{"compound": "SiCl/Mo(111)", "method": "rev-vdW-DF2", "shortest bond from adsorbate Si to surface Mo [Å]": 2.56, "Si-Cl bond length within the adsorbate [Å]": 2.15}
{"compound": "gaseous SiH3(NH2)⁺", "system": "doublet, cation of: aminosilane", "method": "ωB97X-D3(BJ)", "shortest Si-H distance (center to ligand) [Å]": 1.469, "longest Si-H distance (center to ligand) [Å]": 1.482, "Si-N distance [Å]": 1.845, "smallest H-Si-H angle [degrees]": 115, "largest H-Si-H angle [degrees]": 118, "smallest H-Si-N angle [degrees]": 98}
{"compound": "NiSi thermal ALD with alternating Ni(CH₂CHCH₂)₂ and SiH₃Cl pulses, Ni(CH₂CHCH₂)₂ first, on NiSi(111) with mixed Ni–Si termination", "system": "doses: 10 Pa for 2 s then 100 Pa for 10 s, with 5 s purges", "method": "a mean-field microkinetic model on rev-vdW-DF2 (worse than guessing on published processes)", "remark": "this model missed its lab check; growth from the precursor alone may be false; the model has no sink for the precursor's carbon, so any that stays limits growth; no growth of NiSi, with solid C favoured; that may be false, as this functional puts deposition too far uphill; not yet steady", "net Ni growth per cycle (200 °C) [atoms/nm²]": 0.029, "net Si growth per cycle (200 °C) [atoms/nm²]": 0.015}
{"compound": "gaseous LaCp2(OEt)", "method": "PBE0-D3(BJ)", "shortest La-C distance (centre to ligand) [Å]": 2.814, "longest La-C distance (centre to ligand) [Å]": 2.839, "La-O distance (centre to ligand) [Å]": 2.130, "intrinsic atomic orbital charge on the central La [e]": 1.21, "Bader charge on the central La [e]": 1.99}
{"compound": "Si(100)-(2×1), with one F on each dimer atom", "system": "etch step (*Si)2(*SiF)Si• + PF5(g) → (*Si)2(*SiF)SiF + PF4(g) (the dangling bond taking F from PF5), 1.18 nm² cell", "method": "r²SCAN+rVV10", "remark": "not checked against measurements; includes a rearrangement after desorption; its electronic state is in doubt", "desorption energy of the gaseous product [eV]": -0.41}
{"compound": "gallium arsenide", "space_group": "F4̄3m", "system": "ordered alloy with silicon at a site fraction x = 1/8 on the arsenic sublattice, cell formula Ga₈As₇Si, SG F4̄3m, charge 0, tensile axis [111], other σij = 0", "method": "DFT-PBEsol", "true tensile stress (at 15% tensile strain) [GPa]": 12.9, "true tensile stress (at 17.5% tensile strain) [GPa]": 13.3, "true tensile stress (at 20% tensile strain) [GPa]": 12.9}
{"compound": "a vacancy of O at the 180° domain wall on (010) in polar orthorhombic (Pca21) HfO2", "system": "with the tetragonal pattern kept and the polar layers in register, at -1% biaxial strain across the polar axis, charge +2, defect at (0.25, 0.25, 0.25) of the non-polar parent's cell, 4-fold O site, one defect per 53 Å² of wall, wall moving with oxygen staying in its cation tetrahedron", "method": "PBEsol on r²SCAN+rVV10 geometries", "remark": "not checked against measurements; the wall slides freely from some places; uncorrected for its images' field, which can attract the wall", "highest overall climb for the wall to pass the defect (easier direction) [eV]": 1.032, "highest overall climb for the wall to pass the defect (harder direction) [eV]": 1.033}
{"compound": "iridium", "space_group": "Fm3̄m", "system": "relaxed [100] tensile loading at a fixed hydrostatic pressure of 8 GPa, with the pressurized crystal as the stress and strain reference", "method": "DFT-r2SCAN", "remark": "past the first instability in r2SCAN", "lowest phonon frequency (over a small supercell's wavevectors without the translations, negative if imaginary, at 12.5% tensile strain) [THz]": -1.67, "lowest phonon frequency (over a small supercell's wavevectors without the translations, negative if imaginary, at 20% tensile strain) [THz]": -3.67}